Calculated properties

Task: estimate the PBEsol ΔSCF on r2SCAN+rVV10 geometries result for a Hf atom (in C4H13HfN2O; bonded to 2 N and O, and to 3 O of the surface) of the adsorbed product of the step O-Hf(NMe2)3* + H2O → O-Hf(NMe2)2(OH)* + HNMe2 (earlier: Hf(NMe2)4 binds at O-H and loses NMe2 as HNMe2) on hydroxylated monoclinic HfO$_{2}$(001) surface (7.6 bridging OH/nm²) (surface coverage 0.95 nm⁻²) (remark: its lab check passed, but had no case like this; its calibration, in a metal, may not carry over; the product may have lower forms; less sure for a transition metal in a compound).
Answer: Hf 4f7/2 binding energy (referenced to the vacuum level of the adsorbate-free surface, calibrated to one measured line) 20.42 eV